Calculated properties

[PBEsol] a single Rh adatom on fluorinated α-Al2O3(0001), with 15.3 bridging F per nm², unreacted with the surface (remark: the same calculation in r2SCAN+rVV10 missed its lab check): atomic binding energy to the surface, referenced to the atom in vacuum (positive if bound) = 0.02 eV
[rev-vdW-DF2] a single Au adatom on Si(100)-(2×1), with one H on each dimer atom, including any reaction with the surface (remark: the same calculation in r2SCAN+rVV10 missed its lab check; it reacts with the surface, and a lower structure may well be missing): atomic binding energy to the surface, referenced to the atom in vacuum (positive if bound) = 2.14 eV
[r2SCAN+rVV10] single Ir adatom on TiN(111), with a full layer of O in the places of the next N, and H on one O in three, unreacted adsorbed state (remark: this method missed its lab check; rests on an intact structure that is metastable against reacting with the surface; an idealized termination): atomic binding energy to the surface, referenced to the atom in vacuum (positive if bound) = 1.37 eV
[r2SCAN+rVV10] single Mo adatom on α-cristobalite SiO2(101) with 4.9 Si-H per nm², unreacted adsorbed state (remark: this method missed its lab check; rests on an intact structure that is metastable against reacting with the surface): atomic binding energy to the surface, referenced to the atom in vacuum (positive if bound) = 0.24 eV
[RPBE] a single Pd adatom on bare θ-TaN(0001), ending in Ta, unreacted with the surface (remark: the same calculation in r2SCAN+rVV10 missed its lab check): atomic binding energy to the surface, referenced to the atom in vacuum (positive if bound) = 4.34 eV